{"formula": "Na4Ce3PmS8 (sodium cerium promethium sulfide)", "sg": "No. 166", "xc": "DFT-r2SCAN", "net moment without the 4f moments of Pm [μB per formula unit]": 3, "magnetisation without the 4f moments of Pm [T]": 0.088}